hexagonal Ti5Si (P-62m), P = 5 GPa
functional: PET-MAD-S 1.6 (machine-learned potential)
enthalpy difference with respect to the R32 structure: 41.22 meV per atom

AuAg2Sn4 (C2/m), +1.5% biaxial strain in the (001) plane
functional: GAM
calculated bandgap energy: 0.0 eV

rhombohedral Sr8AgN4 (R-3m)
functional: PET-OMAD-S (machine-learned potential)
lowest ω_opt(Γ) (< 0 if imaginary): 44.80 cm^-1

rhombohedral BaGe7P12 (R-3), ε_biax = +1% in the (0001) plane
functional: PBEsol
total energy per atom referenced to zero strain: 1.429 meV per atom
mean in-plane normal stress in the tension-positive convention: 1.121 GPa

ZrMnIrGe (F-43m)
functional: HSE06
calculated bandgap energy: 1.5 eV

trigonal LaIrCoO6 (P312)
functional: MACE-MPA-0 (machine-learned potential)
K_0: 117 GPa

TiPtGe (P4/nmm), +2.25% biaxial strain in the (001) plane
functional: PET-OMAD-S (machine-learned potential)
total energy per atom referenced to zero strain: 9.773 meV per atom
mean in-plane normal stress in the tension-positive convention: 3.981 GPa

tetragonal Ru4FeAl3 (P4/mmm), under uniaxial strain of -2.25% in the [001] direction
functional: PBEsol
average DOS within approximately ±0.4 eV of the Fermi level: 0.661 states/eV per atom
max. atomic spin moment m_s: 2.440 Bohr magnetons
total energy per atom referenced to zero strain: 5.613 meV per atom
applied uniaxial stress (σ > 0 for tension): -5.993 GPa

tetragonal SmNiRuGe2 (I-4m2), P = 1.5 GPa
functional: HSE06
average DOS within approximately ±0.2 eV of the Fermi level: 0.368 states/eV per atom
spin polarisation in the vicinity of the Fermi level: 34.74 %
max. atomic spin moment m_s: 5.798 Bohr magnetons

triclinic ordered AgZnAl0.5Ga0.5Se3 (P1), -4.5% [010] uniaxial strain, lateral dimensions fixed
functional: HISS
calculated minimum direct energy gap: 1.899 eV
orientationally averaged effective hole mass (harmonic average): 0.754 m₀

Ni2InBi (P4mm)
functional: r2SCAN
lowest ω_opt(Γ) (< 0 if imaginary): 56.47 cm^-1

WMoC (Pca21), +0.8% uniaxial strain along [001]
functional: PBEsol
volume: 12 Å3/atom

hexagonal CrMoP2 (P-6m2), P-6m2-ordered, unlike-pair fraction 12%
functional: PBEsol
average DOS within approximately ±0.4 eV of the Fermi level: 0.529 states/eV per atom

orthorhombic LaLu2O4 (Cmcm)
functional: SevenNet-0 (machine-learned potential)
isotropic shear modulus μ (Hill approximation): 37.45 GPa
VRH Young's modulus: 102.4 GPa
Voigt-Reuss-Hill Poisson ratio ν_VRH: 0.367
longitudinal sound speed in the polycrystalline material: 4.397 km/s
isotropic aggregate V_S: 2.017 km/s
elastic-constant Debye temperature T_D: 279.1 K

PdAu4 (Immm)
functional: HSE06
remark: doubtful: it includes the strain energy of another functional's geometry
E_f: -0.1 eV atom⁻¹

triclinic C6H8O4 (P1)
functional: TASK
remark: doubtful
electron effective mass m*: 3.12 m₀

CdNbF6 (Fm-3m), on the lattice of PbNbF6
functional: PBEsol
C11: 47.02 GPa
C12: 4.38 GPa
C44: -1.64 GPa

Cd4In2AsPN8 (Pm)
functional: r2SCAN
orientationally averaged effective hole mass (harmonic average): 1.149 m₀

NbMoW2Ru4Co8 (I4mm)
functional: r2SCAN
average DOS within approximately ±0.4 eV of the Fermi level: 0.785 states/eV per atom

trigonal CdSb2O6 (P-31m)
functional: LDA
calculated minimum direct energy gap: 1.809 eV

Hf2VGe2 (P4/mbm)
functional: r2SCAN
C33: 251.2 GPa
C44: 125.0 GPa
Voigt-Reuss-Hill Poisson ratio ν_VRH: 0.244
longitudinal sound speed in the polycrystalline material: 5.168 km/s
isotropic aggregate V_S: 3.009 km/s
elastic-constant Debye temperature T_D: 385.3 K

cubic AgCd (Pm-3m), biaxially strained by +2.25% in the (001) plane, cell otherwise fixed
functional: PBEsol
remark: without LO-TO splitting
maximum zone-center phonon frequency (no LO-TO splitting): 124 cm^-1

tetragonal TaFeGa5 (P4/mmm), biaxially strained by -2.25% in the (001) plane, cell otherwise fixed
functional: optPBE-vdW
calculated bandgap energy: 0.0 eV

trigonal Ca2IrPtO6 (P-3m1), cell parameters taken from Ba2IrPtO6
functional: PBEsol
max. atomic spin moment m_s: 0.139 Bohr magnetons